First-principles data

When a surface O atom (bonded to Zn, and to Ta of the adsorbate; 0.6 Å above the adsorbate-free surface's top heavy atom) beside the adsorbed product of the step O-H* + Ta(NMe2)5 → O-Ta(NMe2)4* + HNMe2 on ZnO(0001) (wurtzite, hydroxylated, 5.6 bridging OH/nm²) (coverage 0.92 × 10¹⁴ cm⁻²) is calculated with r2SCAN+rVV10 (remark: the slab has an unscreened polarization field; the product may have lower forms), the bonded O–Zn distance is 1.91 angstrom and the O–Ta bond length to the adsorbate is 1.86 angstrom.